First-principles data

formula; symmetry; functional; remark; ΔH_f [eV/atom]
Zr2Ru3In; P4/mmm; r2SCAN; -; -0.56
Al3GaPAsSb2; Amm2; PBEsol+D3(BJ)-ATM; -; -0.17
In3GaP2As2; P3m1, #156; HSE06; doubtful: it includes the strain energy of another functional's geometry; -0.35
Cu2In2STeSe2; C2, #5; r2SCAN; -; -0.52
Gd3Cu2AgO6; C2/m, #12; MACE-MPA-0 (machine-learned potential); -; -2.41
ScRu2Ga; Fm-3m, #225; HSE06; doubtful: it includes the strain energy of another functional's geometry; -0.56
YMoSi; P4/nmm, #129; HSE06; -; -0.59
NaZnAs; P6_3/mmc, #194; PBEsol; -; -0.38
Bi2OS2; P4/nmm, #129; r²SCAN+D3(BJ); -; -0.83
Pb5SSe3Te; R3m, #160; r2SCAN; -; -0.64
CaZnTeO5; C2/c, #15; r2SCAN; -; -1.90
Sn5Se4Te; I4/mmm; BEEF-vdW; doubtful: it includes the strain energy of another functional's geometry; -0.39
LaPdCu2; R3m; PET-OMat-S (machine-learned potential); -; -0.38
ScZrIr2; Fm-3m; r2SCAN; -; -1.02
YMgNS; R-3m, #166; r2SCAN; doubtful: it includes the strain energy of another functional's geometry; -1.38
Zn5HgO6; C2/m, #12; HSE06; -; -1.13